Computed values

the gas-phase ligand exchange NbF5 + TiCl4 → NbClF4 + TiCl3F
functional: CCSD(T)//ωB97X-D3(BJ)
remark: not checked against measurements
enthalpy of reaction at 298 K: 11.1 kJ mol⁻¹

the gas-phase ligand exchange SiCl(CH3)3 + BH3 → SiHCl(CH3)2 + BH2CH3
functional: PBE0-D3(BJ)//ωB97X-D3(BJ)
remark: not checked against measurements
enthalpy of reaction at 298 K: -6.3 kJ mol⁻¹

gas-phase reaction ZrF₄ + N₂H₄ → Zr(NH₂NH)F₃ + HF
functional: PW6B95-D3(BJ)//ωB97X-D3(BJ)
remark: the same calculation in ωB97M-V missed its lab check on transition metals' reaction enthalpies
enthalpy of reaction at 298 K: 57.6 kJ mol⁻¹

gas-phase abstraction pathway from SnCl₂ + H to SnCl + HCl
functional: r²SCAN-D4//ωB97X-D3(BJ)
enthalpy of reaction at 298 K: -25.1 kJ mol⁻¹

gas-phase protolysis Cu(Me-amd) + HCl → CuCl + HMe-amd, HMe-amd: N,N'-dimethylacetamidine, Me-amd: N,N'-dimethylacetamidinate
functional: PW6B95-D3(BJ)//ωB97X-D3(BJ)
remark: the same calculation in ωB97M-V missed its lab check on transition metals' reaction enthalpies
enthalpy of reaction at 298 K: -75.6 kJ mol⁻¹

gas-phase reaction SiEt4 + H2O → SiEt3(OH) + C2H6
functional: ωB97M-V//PBE0-D3(BJ)
reaction enthalpy at 298 K: -102.1 kJ mol⁻¹
ΔGr at 298 K and 1 bar: -109 kJ mol⁻¹
ΔGr at 500 K and 1 bar: -115 kJ mol⁻¹
ΔGr at 700 K and 1 bar: -120 kJ mol⁻¹

the gas-phase reaction Ir(EtCp)(CO)2 → Ir(EtCp)(CO) + CO
functional: CCSD(T)//PBE0-D3(BJ)
remark: not checked against measurements; a ground state's spin is unsure
reaction enthalpy at 298 K: 282.9 kJ mol⁻¹

gas-phase reaction SiH3(NHiPr) → SiH4 + HN=CMe2
functional: ωB97M(2)//PBE0-D3(BJ)
remark: not checked against measurements
reaction enthalpy at 298 K: 120.7 kJ mol⁻¹

gas-phase reaction TeH(NEt2) → Te + HNEt2
functional: ωB97M-V//PBE0-D3(BJ)
remark: not checked against measurements; spin-orbit coupling is treated only roughly
reaction enthalpy at 298 K: 43.4 kJ mol⁻¹
ΔGr at 298 K and 1 bar: 7 kJ mol⁻¹
ΔGr at 500 K and 1 bar: -18 kJ mol⁻¹
ΔGr at 700 K and 1 bar: -43 kJ mol⁻¹

gas-phase reaction HfCpEt3 → HfCpHEt2 + C2H4
functional: PBE0-D3(BJ)
remark: not checked against measurements
reaction enthalpy at 298 K: 126.3 kJ mol⁻¹
entropy of reaction, ΔS_rxn (T = 298 K, P = 1 bar): 131 J/(mol K)

gas-phase reaction Ga(OEt)3 + NH3 → Ga(NH2)(OEt)2 + EtOH
functional: CCSD(T)//PBE0-D3(BJ)
remark: not checked against measurements
reaction enthalpy at 298 K: 19.4 kJ mol⁻¹

gas-phase reaction MoO2F2 → MoOF2 + O
functional: PBE0-D3(BJ)
remark: not checked against measurements
reaction enthalpy at 298 K: 600.0 kJ mol⁻¹
ΔS_reaction (T = 298 K, P = 1 bar): 161 J/(mol K)

the gas-phase reaction SiCl(CH3)3 + Si(OH)(OSiH3)3 → Si(CH3)3(OSi(OSiH3)3) + HCl, second reactant: a molecular model of a lone silanol; surface modeled: silica
functional: PBE0-D3(BJ)//ωB97X-D3(BJ)
remark: not checked against measurements
enthalpy of reaction at 298 K: -16.3 kJ mol⁻¹

gas-phase reaction B(nPr)Cl2 → BHCl2 + propene
functional: ωB97M(2)//PBE0-D3(BJ)
remark: not checked against measurements
reaction enthalpy at 298 K: 135.1 kJ mol⁻¹

gas-phase reaction H2O + cyclo[OSiH2OSiH2] → HOSiH2OSiH2OH, second reactant: a molecular model of a siloxane ring of two Si; surface modeled: silica
functional: r²SCAN-D4//ωB97X-D3(BJ)
remark: not checked against measurements
enthalpy of reaction at 298 K: -126.1 kJ mol⁻¹

the gas-phase reaction CH2C(OH)CHCO → CH2CCCO + H2O
functional: optB88-vdW//PBE0-D3(BJ)
remark: not checked against measurements
reaction enthalpy at 298 K: 112.6 kJ mol⁻¹

gas-phase reaction Ni(tmeda)Cl2 → Ni(tmeda)Cl + Cl, tmeda: tetramethylethylenediamine
functional: r²SCAN+rVV10//PBE0-D3(BJ)
remark: not checked against measurements
reaction enthalpy at 298 K: 373.0 kJ mol⁻¹

gas-phase silylation Rh(hfac)(CO)2 + Si2H6 → Rh(SiH3)(CO)2 + SiH3OC(CF3)(CHC(CF3)(O)), hfac: hexafluoroacetylacetonate
functional: PBE0-D3(BJ)//ωB97X-D3(BJ)
remark: not checked against measurements
enthalpy of reaction at 298 K: 68.6 kJ mol⁻¹

gas-phase reaction SiH3(NHiPr) → SiH3(NH2) + propene
functional: r²SCAN-D4//PBE0-D3(BJ)
remark: not checked against measurements
reaction enthalpy at 298 K: 68.0 kJ mol⁻¹

gas-phase reaction Ti(vinyl)(OMe)3 → TiH(OMe)3 + C2H2
functional: CCSD(T)//PBE0-D3(BJ)
remark: not checked against measurements
reaction enthalpy at 298 K: 173.3 kJ mol⁻¹

gas-phase reaction Si2H6 → SiH4 + SiH2
functional: RPBE//PBE0-D3(BJ)
remark: the same calculation in ωB97M-V missed its lab check
reaction enthalpy at 298 K: 217.3 kJ mol⁻¹

gas-phase reaction La(OMe)3 + NH3 → La(NH2)(OMe)2 + MeOH
functional: CCSD(T)//PBE0-D3(BJ)
remark: not checked against measurements
reaction enthalpy at 298 K: 84.3 kJ mol⁻¹

the gas-phase reaction Mo((CH3)3CN)2(N(CH3)2)2 → Mo((CH3)3CN)(N(CH3)2)2 + (CH3)3CN
functional: RPBE//PBE0-D3(BJ)
remark: not checked against measurements; a ground state's spin is unsure; a species has a lower, rearranged form
reaction enthalpy at 298 K: 440.3 kJ mol⁻¹

gas-phase reaction PtMe2(cod) + H2O → PtMe(OH)(cod) + CH4, cod: 1,5-cyclooctadiene
functional: ωB97M(2)//PBE0-D3(BJ)
remark: not checked against measurements
reaction enthalpy at 298 K: -27.4 kJ mol⁻¹